Crystal & System & Method & Remark & Electron energy at the peak of the ionization cross section [eV] \\
\hline
gaseous c-C4H3F5 & name: 1,1,2,2,3-pentafluorocyclobutane & binary-encounter-Bethe (BEB) theory on G0W0 levels//ωB97X-D3(BJ) & not checked against measurements & 107 \\
gaseous CH2Cl & name: chloromethyl radical & binary-encounter-Bethe (BEB) theory on G0W0 levels//ωB97X-D3(BJ) & not checked against measurements & 70 \\